{"formula": "ordered AlTe0.5Se0.5", "sg": "P63mc", "xc": "rev-vdW-DF2", "volume [Å³/atom]": 28.2}